compound, space group, system, theory, remark, volume [Å³/atom]
ordered W0.5Mo0.5S2, "P-6m2, #187", biaxially strained by +1.5% in the (0001) plane, vdW-DF-cx, -, 18.1
RuSrP, "P4/nmm, #129", biaxially strained by -1.6% in the (001) plane, GGA-PBEsol, -, 23.1
PdPtCo2, "P4/mmm, #123", -, HSE, doubtful: the cell isn't fully relaxed, 14.2
Cu2CaSiS3Se, Cm, -, GGA-PBEsol, -, 19.9
Al3Ni, "Pmmm, #47", -, r²SCAN, -, 13.7
Ga2Ni9Ge, "P-3m1, #164", -, r²SCAN, -, 11.1
SrHOBr, P63mc, -, PET-OMAD-S (machine-learned potential), -, 19.5
Ga2Na2SeTe3, "C2, #5", -, r²SCAN+D3(BJ)+SOC, -, 30.9